* tin lead silicide Sn6PbSi3 [R3m], same cell size and shape as Sn6GeSi3: DFT (PBEsol) N(E) within ~0.2 eV of EF 0.193 states/eV per atom
* yttrium cobalt nickel boride YCo2NiB [P4/mmm]: r2SCAN+SOC N(E) within ~0.2 eV of EF 0.158 states/eV per atom
* Sr6AsN [C2/m], -3% [100] uniaxial strain: DFT (PBEsol) N(E) within ~0.2 eV of EF 0.838 states/eV per atom, E_strained − E_unstrained 3.730 meV/atom, tension-positive uniaxial stress -0.890 GPa
* Sc3TiAu4 intermetallic [P4/mmm], same cell size and shape as Sc3TiIr4: DFT (PBEsol) N(E) within ~0.2 eV of EF 0.890 states/eV per atom
* ScZrNi4Al2 intermetallic [P-6m2]: WC N(E) within ~0.2 eV of EF 0.745 states/eV per atom
* Al2BiPTe4 [P2/m]: DFT (PBEsol) N(E) within ~0.2 eV of EF 0.440 states/eV per atom, GH 18.38 GPa, E_VRH 49.64 GPa, Poisson's ratio (Voigt–Reuss–Hill average) 0.350, polycrystalline longitudinal sound velocity 3.521 km s⁻¹, polycrystalline shear wave velocity 1.691 km s⁻¹
* ZrIr2In intermetallic [Pmmm]: HISS N(E) within ~0.2 eV of EF 0.193 states/eV per atom, Fermi-surface average of vF 9.536 10⁵ m/s
* Y3ZnAl2 intermetallic [P4/mmm], same cell size and shape as Sc3ZnAl2: hybrid DFT (HSE06) N(E) within ~0.2 eV of EF 0.311 states/eV per atom
* Pt2Ag2Zn intermetallic [I4/mmm]: LAK N(E) within ~0.2 eV of EF 0.276 states/eV per atom
* W2Pt intermetallic [I4/mcm], same cell size and shape as W2Co: revTPSS N(E) within ~0.2 eV of EF 0.588 states/eV per atom
* Sc2VMoGa2 intermetallic [P-4m2]: DFT (r2SCAN) N(E) within ~0.2 eV of EF 0.626 states/eV per atom, spin polarisation near the Fermi level 51.52 %
* RuNiCuGa intermetallic [F-43m]: DFT (r2SCAN) N(E) within ~0.2 eV of EF 0.962 states/eV per atom, Fermi-surface average of vF 3.059 10⁵ m/s, free-carrier plasma energy averaged over all directions 5.054 eV, product of resistivity and electron mean free path, averaged over directions 7.050 10⁻¹⁶ Ω m²
* SrCaLa2Cu [P4/mmm]: r2SCAN+SOC N(E) within ~0.2 eV of EF 1.654 states/eV per atom
* BaFe2C2 [I4/mmm], +1.5% biaxial strain in the (001) plane: LDA (VWN) N(E) within ~0.2 eV of EF 0.575 states/eV per atom
* YLaSi2 [Pmc21]: WC N(E) within ~0.2 eV of EF 0.682 states/eV per atom
* TaVGa intermetallic [Imma], (100)-plane biaxial strain: +1%: HSE12s N(E) within ~0.2 eV of EF 0.513 states/eV per atom, E_strained − E_unstrained 3.705 meV/atom, average in-plane stress (σxx + σyy)/2 (tensile > 0) 3.876 GPa
* D019 Ti3In [P63/mmc]: HISS N(E) within ~0.2 eV of EF 0.384 states/eV per atom
* Zn2MgAl2 intermetallic [I4/mmm]: vdW-DF-cx N(E) within ~0.2 eV of EF 0.282 states/eV per atom
* Ni2CuAl intermetallic [P4/mmm]: DFT-LDA N(E) within ~0.2 eV of EF 0.246 states/eV per atom, Fermi-surface average of vF 4.603 10⁵ m/s
* calcium hafnium vanadium antimonide Ca2HfVSb4 [P2/m], same cell size and shape as Ca2HfZrSb4: DFT (PBEsol) N(E) within ~0.2 eV of EF 0.590 states/eV per atom, spin polarisation near the Fermi level 60.57 %, largest local spin magnetic moment μ_spin 1.805 Bohr magnetons
* W3Ge5As [C2], on the lattice of Ta3Ge5As: HISS N(E) within ~0.2 eV of EF 0.314 states/eV per atom
* Y2ZrNiCu2Al3 [Amm2]: r2SCAN+rVV10 N(E) within ~0.2 eV of EF 0.720 states/eV per atom
* barium strontium niobium oxide BaSrNb2O6 [Fm-3m], pressure: 7.5 GPa: hybrid DFT (HSE06) N(E) within ~0.2 eV of EF 0.196 states/eV per atom
* V6WMo [P4/mmm]: LAK N(E) within ~0.2 eV of EF 1.441 states/eV per atom